radium nickel oxide RaNiO2 in Cmcm, No. 63 / r2SCAN+U / electron mass (along c): 1.0 m_e / electron mass (along a): 1.6 m_e / electron mass (along b): 4.2 m_e
BaCaGe2 in Pnma / r2SCAN / calculated band gap: 0.00 eV
GdHTe in P-6m2, No. 187 / r2SCAN / volume: 20.1 Å³ per atom
intermetallic Ca5Zn4Al in P4/mmm, No. 123 / r2SCAN / absorption of a small sphere in water (400 to 700 nm): 28 μm²/μm³ / absorption of a small sphere in water (700 to 1350 nm): 8.3 μm²/μm³
scandium cobalt boride Sc2Co5B4 in Fmmm, No. 69 / r2SCAN / net magnetic moment: 0.00 μB per atom
yttrium scandium gold carbide Y2ScAuC in P4/mmm, No. 123 / r2SCAN / interband ε2 (0.5 eV): 42 / interband ε2 (0.75 eV): 18 / interband ε2 (1 eV): 13 / interband ε2 (1.25 eV): 14 / interband ε2 (1.5 eV): 16 / interband ε2 (2 eV): 13
CaAu8Ga2 in C2/m / r2SCAN / nearest neighbours (Au–Ga): 2.61 Å / nearest neighbours (Ca–Au): 3.01 Å
CaBiTaO5 in Pbca / r2SCAN / mean electron effective mass: 0.77 electron masses
hafnium titanium tin carbide Hf3TiSn2C2 in P3m1, No. 156 / r2SCAN / colour CIELAB (L*): 74 / colour CIELAB (a*): 0.00 / colour CIELAB (b*): -2 / colour CIELAB (C*): 2
lithium neptunium selenide Li8NpSe6 in R-3, No. 148 / r2SCAN / energy above hull: 3 meV/atom / cohesive energy: 3.62 eV/atom / density: 4.26 g/cm³ / formation energy with spin-orbit coupling: -1.475 eV/atom
AgHfO5P in C2/c, No. 15 / r2SCAN / elastic constant (C11): 111 GPa / elastic constant (C12): 83.1 GPa / elastic constant (C13): 50.1 GPa / elastic constant (C22): 271 GPa / elastic constant (C23): 101 GPa / elastic constant (C33): 179 GPa
barium silver scandium sulfide BaAgScS3 in P2_1/m, No. 11 / r2SCAN / elastic constant (C46): 1.0 GPa
potassium yttrium technetium oxide K3Y3TcO8 in R-3m, No. 166 / r2SCAN / electron mass (in the ab plane): 4.5 m_e / electron mass (along c): 9.2 m_e
intermetallic K3Mg20In14 in Pm-3m, No. 221 / r2SCAN / mean Bader charge (K): 0.73 e / mean Bader charge (Mg): 1.35 e / mean Bader charge (In): -2.09 e
NaS2 in I-42d / r2SCAN / shear modulus: 9.7 GPa / Young's modulus: 25.4 GPa / Poisson ratio: 0.31 / density: 2.13 g/cm³ / hydrostatic bulk modulus: 22.7 GPa / universal anisotropy index: 0.02 [expt.: density 2.08 g/cm³]
sodium cerium tin selenide Na3CeSn2Se6 in C2/m, No. 12 / HSE06 / calculated band gap: 0.00 eV